* IrCaNaH6 (space group P4/nmm), (001) plane strained biaxially by +1.6%: MS-B86bl E_strain 1.289 meV/atom, direction-averaged in-plane stress σ_ip (positive for tension) 1.368 GPa
* Sn2Ge2SeTe3 (space group Cm), +1.5% [010]/[001] shear strain: r2SCAN E_strain 0.603 meV/atom, shear stress 0.432 GPa
* rock-salt GaN (space group Fm-3m), +1.5% biaxial strain in the (110) plane: PBEsol E_strain 6.890 meV/atom, direction-averaged in-plane stress σ_ip (positive for tension) 7.644 GPa
* Zn2Cd2MgO5 (space group P1), (001) plane strained biaxially by -1%: r2SCAN E_strain 0.774 meV/atom, direction-averaged in-plane stress σ_ip (positive for tension) -0.875 GPa
* In5Ga3As5Sb3 (space group R3m), -2.4% biaxial strain in the (0001) plane: PBEsol E_strain 11.16 meV/atom, direction-averaged in-plane stress σ_ip (positive for tension) -2.617 GPa
* C8H7BrO2 (space group P-1), (001) plane strained biaxially by +1%: rVV10 E_strain 0.048 meV/atom, direction-averaged in-plane stress σ_ip (positive for tension) 0.143 GPa
* Ga8P4As3Sb (space group P3m1), uniaxial strain ∥ [11-20]: -1%: r2SCAN E_strain 0.962 meV/atom, σ_uniaxial (tensile > 0) -1.295 GPa
* Cr5V3 (space group P4/mmm), (110) plane strained biaxially by +1%: r2SCAN (remark: doubtful) E_strain 2.755 meV/atom
* In5Br4I (space group C2/m), +2.4% [001]/[010] shear strain: PBEsol E_strain 0.836 meV/atom, shear stress 0.345 GPa
* Al3GaN2P2 (space group P3m1), (11-20) plane strained biaxially by +0.75%: r2SCAN E_strain 1.232 meV/atom, direction-averaged in-plane stress σ_ip (positive for tension) 1.851 GPa
* Cd2Mg2RbKCs2Sb4 (space group Fmm2), uniaxial strain ∥ [100]: +2.4%: PBEsol E_strain 2.564 meV/atom, σ_uniaxial (tensile > 0) 0.986 GPa
* Ga6AuLa (space group P4/mmm), +3% biaxial (001) strain at constant perpendicular cell length: r2SCAN (remark: doubtful) E_strain 18.33 meV/atom
* NbTiN2 (space group P4/mmm), (001) plane strained biaxially by +1.6%: r2SCAN (remark: doubtful) E_strain 10.37 meV/atom
* Cd5Se4Te (space group R3m), (11-20) plane strained biaxially by -0.5%: Stillinger-Weber (force field) E_strain 0.450 meV/atom, direction-averaged in-plane stress σ_ip (positive for tension) -0.501 GPa
* CdAg2SiS3Te (space group Cm), (001) plane strained biaxially by +2.4%: PET-MAD-S 1.6 (machine-learned potential) E_strain 4.310 meV/atom, direction-averaged in-plane stress σ_ip (positive for tension) 1.177 GPa
* Si4Ge3Sn (space group Pmm2), +4.5% biaxial (010) strain at constant perpendicular cell length: PBEsol E_strain 48.08 meV/atom, direction-averaged in-plane stress σ_ip (positive for tension) 6.841 GPa
* AlCd2AgSe4 (space group Cm), uniaxial strain ∥ [100]: +1.5%: r2SCAN E_strain 0.754 meV/atom, σ_uniaxial (tensile > 0) 0.652 GPa
* Ag5LaSe4 (space group C2/m), (100) plane strained biaxially by -0.8%: r2SCAN E_strain 0.585 meV/atom, direction-averaged in-plane stress σ_ip (positive for tension) -0.436 GPa
* CuIr7 (space group Fm-3m), -1% biaxial strain in the (001) plane: CHGNet 0.3.0 (machine-learned potential) E_strain 2.915 meV/atom, direction-averaged in-plane stress σ_ip (positive for tension) -3.516 GPa
* tetragonal perovskite NbKO3, +3.6% [110]/[001] shear strain: MACE-MPA-0+D3(BJ) (machine-learned potential) E_strain 3.193 meV/atom, shear stress 2.563 GPa
* MgSrSi (space group Pnma), uniaxial strain ∥ [100]: +1%: PBEsol E_strain 0.685 meV/atom, σ_uniaxial (tensile > 0) 0.911 GPa
* Au2Pt9Mn (space group P4/mmm), +1.5% biaxial (100) strain at constant perpendicular cell length: PBEsol (remark: doubtful) E_strain 10.64 meV/atom
* Sn6GeSi5 (space group P3m1), -0.75% biaxial strain in the (11-20) plane: GFN1-xTB (tight binding) E_strain 0.964 meV/atom, direction-averaged in-plane stress σ_ip (positive for tension) -0.765 GPa
* CuRuCaSi2 (space group I-4m2), (001) plane strained biaxially by -0.5%: PET-OMat-S (machine-learned potential) E_strain 0.402 meV/atom, direction-averaged in-plane stress σ_ip (positive for tension) -0.777 GPa
* rock salt CdTe, (111) plane strained biaxially by +1.5%: PET-MAD-S 1.6 (machine-learned potential) E_strain 3.464 meV/atom, direction-averaged in-plane stress σ_ip (positive for tension) 1.280 GPa
* ZnAg2SiO4 (space group Pc), (001) plane strained biaxially by -0.8%: PET-MAD-S 1.6 (machine-learned potential) E_strain 0.484 meV/atom, direction-averaged in-plane stress σ_ip (positive for tension) -0.755 GPa
* Sn4S3Te (space group Amm2), (100) plane strained biaxially by +1.6%: mBEEF E_strain 2.339 meV/atom, direction-averaged in-plane stress σ_ip (positive for tension) 0.858 GPa
* ScOI (space group C2/m), -3% biaxial (100) strain at constant perpendicular cell length: rVV10 (remark: doubtful: two programs disagree under rVV10) E_strain 21.47 meV/atom
* laitakarite (Bi4Se3), (10-10) plane strained biaxially by +1%: GFN1-xTB (tight binding) E_strain 1.339 meV/atom, direction-averaged in-plane stress σ_ip (positive for tension) 0.780 GPa
* BiYO4 (space group I41/amd), (001) plane strained biaxially by -0.8%: r2SCAN E_strain 1.425 meV/atom, direction-averaged in-plane stress σ_ip (positive for tension) -1.582 GPa
* Mg2GeSiO6 (space group Cc), uniaxial strain ∥ [001]: -2.4%: rigid-ion Morse (force field) (remark: doubtful: this method may have relaxed the cell to another structure than the given one) E_strain 2.089 meV/atom, σ_uniaxial (tensile > 0) -1.271 GPa
* KCNS (space group Pbcm), +3% uniaxial strain along [100]: LDA E_strain 1.436 meV/atom, σ_uniaxial (tensile > 0) 0.836 GPa